Computed values

GaB2As3 (space group P63mc, no. 186), (0001)-plane biaxial strain: +1% by PET-OMat-S (machine-learned potential) → energy relative to the unstrained cell 2.062 meV/atom, mean in-plane stress, positive in tension 1.782 GPa
Lu3ScSb4 (space group Pm-3m, no. 221), ε_[111] = +3%, uniaxial by PBEsol (remark: doubtful) → energy relative to the unstrained cell 2.616 meV/atom
DyFe3B2 (space group P6/mmm), +6.75% shear strain between [11-20] and [0001] by PET-OMat-S (machine-learned potential) → energy relative to the unstrained cell 19.12 meV/atom, shear stress 8.015 GPa
POI3 (space group Pmn21, no. 31), +1.5% strain along [001], no Poisson relaxation by PET-MAD-S 1.6+D3(BJ) (machine-learned potential) → energy relative to the unstrained cell 0.207 meV/atom, uniaxial stress, positive in tension 0.119 GPa
A15 Mo3Al (space group Pm-3n), +2% uniaxial strain along [111] by MACE-MPA-0 (machine-learned potential) → energy relative to the unstrained cell 4.078 meV/atom, uniaxial stress, positive in tension 4.236 GPa
Ag2GeS3 (space group Cmc21, no. 36), ε_[010] = -1.2%, uniaxial by PBEsol → energy relative to the unstrained cell 0.521 meV/atom, uniaxial stress, positive in tension -0.589 GPa
Sc3P2Bi (space group P63/mmc), -3% uniaxial strain along [0001] by r²SCAN → energy relative to the unstrained cell 6.465 meV/atom, uniaxial stress, positive in tension -3.043 GPa
wurtzite CdTe (space group P63mc), +1.5% shear strain between [0001] and [11-20] by Stillinger-Weber (force field) → energy relative to the unstrained cell 0.342 meV/atom, shear stress 0.212 GPa
In2Ga3As2Bi3 (space group Imm2), -0.75% biaxial strain in the (001) plane by SevenNet-0 (machine-learned potential) → energy relative to the unstrained cell 0.464 meV/atom, mean in-plane stress, positive in tension -0.314 GPa
CuAuSn (space group I4/mmm, no. 139), ε_[100] = +2.4%, uniaxial by SevenNet-l3i5 (machine-learned potential) → energy relative to the unstrained cell 1.910 meV/atom, uniaxial stress, positive in tension 1.371 GPa
TiNb3W3Al (space group R3, no. 146), ε_[11-20] = +0.75%, uniaxial by MACE-MPA-0 (machine-learned potential) → energy relative to the unstrained cell 0.443 meV/atom, uniaxial stress, positive in tension 1.128 GPa
Cu2SiSe3 (space group Cc, no. 9), (100)-plane biaxial strain: +4.5%, cell clamped out of plane by PET-OMat-S (machine-learned potential) → energy relative to the unstrained cell 37.68 meV/atom, mean in-plane stress, positive in tension 5.620 GPa
La2GeBr2 (space group P-3m1), +3.38% shear strain between [1-100] and [11-20] by r2SCAN+D3(BJ) → energy relative to the unstrained cell 2.783 meV/atom, shear stress 0.796 GPa
ZnSnSb2 (space group I-42d, no. 122), (110)-plane biaxial strain: -2% by MACE-MPA-0 (machine-learned potential) → energy relative to the unstrained cell 6.242 meV/atom, mean in-plane stress, positive in tension -1.557 GPa
Hf2TiIrO8 (space group C2/m, no. 12), (001)-plane biaxial strain: -4.5% by MACE-MPA-0 (machine-learned potential) → energy relative to the unstrained cell 36.52 meV/atom, mean in-plane stress, positive in tension -10.67 GPa
Ba3Mg2Cu2As4 (space group P-3m1, no. 164), +2% strain along [11-20], no Poisson relaxation by PBEsol → energy relative to the unstrained cell 3.137 meV/atom, uniaxial stress, positive in tension 2.008 GPa
In3GaTeS3 (space group Pm, no. 6), (001)-plane biaxial strain: -1% by r²SCAN → energy relative to the unstrained cell 0.941 meV/atom, mean in-plane stress, positive in tension -0.507 GPa
In2Ga5PSb6 (space group R3m, no. 160), ε_[0001] = +2.4%, uniaxial by PBEsol → energy relative to the unstrained cell 4.427 meV/atom, uniaxial stress, positive in tension 2.055 GPa
Ta2W3Mo2 (space group R-3m, no. 166), (0001)-plane biaxial strain: -2% by EAM (force field) → energy relative to the unstrained cell 18.83 meV/atom, mean in-plane stress, positive in tension -9.316 GPa
Si2N2O (space group Cmc21, no. 36), applied [100]–[010] shear of +2.4% by SevenNet-0 (machine-learned potential) → energy relative to the unstrained cell 1.587 meV/atom, shear stress 1.740 GPa
Sr2UCu2S5 (space group C2/m, no. 12), ε_[001] = +3%, uniaxial by MACE-MPA-0 (machine-learned potential) → energy relative to the unstrained cell 3.581 meV/atom, uniaxial stress, positive in tension 1.706 GPa
PdCoNiAuIn6 (space group Pm, no. 6), (001)-plane biaxial strain: -1.5% by PET-OMat-S (machine-learned potential) → energy relative to the unstrained cell 3.861 meV/atom, mean in-plane stress, positive in tension -2.128 GPa
AgAlS2 (space group Pna21, no. 33), +3% strain along [001], no Poisson relaxation by r2SCAN+SOC → energy relative to the unstrained cell 7.030 meV/atom, uniaxial stress, positive in tension 3.484 GPa
Cu2ZnGaTe4 (space group I-4, no. 82), ε_[100] = +1%, uniaxial by SevenNet-l3i5 (machine-learned potential) → energy relative to the unstrained cell 0.414 meV/atom, uniaxial stress, positive in tension 0.479 GPa
Sr3Hg2P4 (space group C2/m, no. 12), (010)-plane biaxial strain: +2% by PET-OMat-S (machine-learned potential) → energy relative to the unstrained cell 5.216 meV/atom, mean in-plane stress, positive in tension 1.589 GPa
Rh3Zn2Sb (space group P-3m1, no. 164), -2.4% strain along [11-20], no Poisson relaxation by LDA (remark: doubtful) → energy relative to the unstrained cell 7.965 meV/atom
Pt2Pd5 (space group C2/m, no. 12), (001)-plane biaxial strain: -2% by EAM (force field) → energy relative to the unstrained cell 9.822 meV/atom, mean in-plane stress, positive in tension -5.399 GPa
TaCoNi2 (space group Amm2, no. 38), (001)-plane biaxial strain: +3% by EAM (force field) → energy relative to the unstrained cell 21.11 meV/atom, mean in-plane stress, positive in tension 8.945 GPa
Mn3Fe3Co2Ni2 (space group P4mm, no. 99), (001)-plane biaxial strain: -0.75% by MEAM (force field) → energy relative to the unstrained cell 0.809 meV/atom, mean in-plane stress, positive in tension -1.499 GPa
SnGeSSe (space group P21/m, no. 11), (001)-plane biaxial strain: -2% by r2SCAN+rVV10 → energy relative to the unstrained cell 6.148 meV/atom, mean in-plane stress, positive in tension -2.019 GPa
RuO4 (space group C2/c), -1.5% uniaxial strain along [100] by MACE-MPA-0+D3(BJ) (machine-learned potential) → energy relative to the unstrained cell 0.445 meV/atom, uniaxial stress, positive in tension -0.634 GPa
BaSr2Mg3O6 (space group C2, no. 5), applied [100]–[010] shear of +3% by PET-OMat-S+D3(BJ) (machine-learned potential) → energy relative to the unstrained cell 1.733 meV/atom, shear stress 1.179 GPa